monoclinic zirconia, complex of F at an interstitial site and H at an interstitial site (F_{i}–H_{i}), charge +1, C1 symmetry, atom: the defect's H, with 1 O and 1 Zr as neighbours
functional: r²SCAN
valence angle ∠(O–H–Zr): 67 °
d(H···O) to the closest acceptor that O–H points towards: 1.86 angstrom
R(O···O) to the nearest acceptor faced by the O–H group: 2.52 angstrom
donor–hydrogen–acceptor angle for O–H and the nearest acceptor it faces (O): 122 °